Computed values

crystal & space group & theory & ΔE_H (RPBE) [eV] \\
\hline
HoTiGe(0 0 1) surface & P4/nmm, No. 129 & RPBE & -0.22 \\